## Pb2CdSnTe4 (P4/mmm, tetragonal), P4mm ordering, 57% unlike pairs
PET-MAD-S 1.6 (machine-learned potential) results
relative energy vs. the P4mm ordering with 29% heteroatomic pairs: 5.484 meV per atom